According to r2SCAN meta-GGA, Sr5Ca3Si4 in Pm, monoclinic has an electronic band gap at the r2SCAN level without SOC of 0.67 eV.
At the r2SCAN meta-GGA level, Rb2RaTa2O7 in I4/mmm shows an electronic band gap at the r2SCAN level without SOC of 2.50 eV.
According to r2SCAN meta-GGA, C12H10BrCuN6 in P-1, triclinic has an electronic band gap at the r2SCAN level without SOC of 1.31 eV.
At the r2SCAN meta-GGA level, CaY2Te4 in P2/m, monoclinic shows an electronic band gap at the r2SCAN level without SOC of 0.90 eV.
According to r2SCAN meta-GGA, C30H24Cl6N4O8Zn2 in P-1, triclinic has an electronic band gap at the r2SCAN level without SOC of 2.13 eV.
According to r2SCAN meta-GGA, C2H6Br3InSe in Pnma, orthorhombic has an electronic band gap at the r2SCAN level without SOC of 3.60 eV.
According to r2SCAN meta-GGA, Li4InTaO6 in C2 has an electronic band gap at the r2SCAN level without SOC of 4.52 eV.
At the r2SCAN meta-GGA level, Ba2Pd(OH)6 in P21/c, monoclinic shows an electronic band gap at the r2SCAN level without SOC of 2.65 eV.